hafnium oxide in Pca21, #29, Y(Hf)-La(Hf) complex by PBE0 → binding energy for La(Hf)[0] + Y(Hf)[0] ⇌ (La(Hf)-Y(Hf))[0] (positive = bound) 0.75 eV, binding energy for La(Hf)[−1] + Y(Hf)[−1] ⇌ (La(Hf)-Y(Hf))[−2] (positive = bound) -0.12 eV